formula; space group; system; theory; remark; result
trigonal In1 Sb1 Se6 Si2; P-31c; -; r2SCAN+rVV10; -; bulk elastic modulus 30 GPa
Ga4SbSi3P3N12; P-43n; -; first-order quasi-harmonic phonons in HSE06 (with r2SCAN's k-mesh correction); -; "vibrationally corrected HSE06 volume V at room temperature 12.71 Å3/atom; fraction of the positive contribution to thermal expansion canceled by modes with negative Grüneisen parameters at room temperature (HSE06) 8 %; linear thermal expansion coefficient along the a axis at room temperature (HSE06) 2.0 ppm/°C; thermal expansion coefficient along the b axis at room temperature (HSE06) 2.0 ppm/°C; thermal expansion coefficient along the c axis at room temperature (HSE06) 2.0 ppm/°C; minimum linear thermal expansion coefficient over all directions at room temperature (HSE06) 2.0 ppm/°C"
tetragonal BaTiO3; P4mm; -; G0W0@r2SCAN (with r2SCAN's spin-orbit coupling added); -; calculated offset of the smallest direct gap above the band gap in G0W0 with SOC 0.46 eV
rhombohedral Cd1 Ga2 N4 Si1; R-3; -; hybrid DFT (HSE06); -; calculated direct band gap 2.93 eV
orthorhombic Hf1 S4 Sn2; Pnma; -; r2SCAN+rVV10; -; bulk elastic modulus 37 GPa
orthorhombic Ac2 S2 Te3; Cmcm; -; DFT (r2SCAN); -; bulk elastic modulus 41 GPa
rhombohedral Ba6 Cd1 Mn4 O15; R32; temperature: 300; Boltzmann equation in PET-OMat, on a structure that the potential relaxed and DFT didn't; -; "off-diagonal fraction κOD/κL at room temperature (phonon Boltzmann transport, MLFF) 22.70 %; Γ_4ph/Γ_total of heat-carrying modes (300 K, BTE, ML potential) 6.3 %; phonon mean free path at 50% cumulative lattice thermal conductivity at room temperature (BTE, machine-learning potential) 16.6 nm; κL along a at room temperature (MLIP, BTE) 1.53 W/mK; b-axis lattice thermal conductivity at room temperature (machine-learned interatomic potential, phonon BTE) 1.53 W/mK; MLIP-based BTE lattice thermal conductivity along c at room temperature 2.66 W/mK"
monoclinic Ag1 Au1 Cu2 Dy4 Se6 Sr4 Te6; Pm; -; hybrid DFT (HSE06); 4f levels left out; calculated band-gap energy 1.12 eV